DFT results

monoclinic Ga2O3, Be_Ga–Li_Ga, charge -2, spin 1/2, on the Ga site with 4 O at a mean 1.84 Å and the Ga site with 6 O at a mean 2.00 Å, about C1 symmetry, nucleus: Li with 6 O at 1.97 to 2.29 Å, part of the defect, 2.26 Å from the atom with the most spin by r2SCAN on HSE06 geometries -> ⁷Li isotropic hyperfine coupling constant -1.61 MHz, axial component b of the ⁷Li hyperfine tensor (A∥ = A_iso + 2b) 1.77 MHz, e²qQ/h for ⁷Li -0.09 MHz, integrated spin magnetization in the atom's Voronoi volume -0.004 electrons
w-AlN, Ge_Al–Li_Al, charge +1, spin 1, about C1 symmetry, nucleus: Li with 4 N at 1.90 to 2.30 Å, part of the defect, 2.17 Å from the atom with the most spin by HSE06 (remark: the ground state is unsure) -> ⁷Li isotropic hyperfine coupling constant -2.38 MHz, axial component b of the ⁷Li hyperfine tensor (A∥ = A_iso + 2b) -1.65 MHz, e²qQ/h for ⁷Li 0.39 MHz, EFG asymmetry (V_xx − V_yy)/V_zz 0.42, integrated spin magnetization in the atom's Voronoi volume 0.072 electrons, p-orbital spin population in the atom's PAW sphere 0.008 electrons